Calculated properties

1. ZnSnO₃ in non-crystalline form, reaction Sn-O + NH3 → Sn-NH2 + H-O of one molecule with one Sn-O bond, single bond site chosen for a low-lying transition state (Sn–O, 1.96 Å), Sn attacked with 5 O bonded, O leaving with 1 Sn and 2 Zn bonded at 110° and 112° to the bond, in the final (product) state: r2SCAN+rVV10 (remark: a learned potential made the glass; other bonds change too; the attacked bond doesn't fully break) Bader charge of the attacked Sn 2.47 e, Bader charge of the leaving O -1.30 e, Bader charge of the molecule's N -1.39 e, Bader charge of the transferred H 0.62 e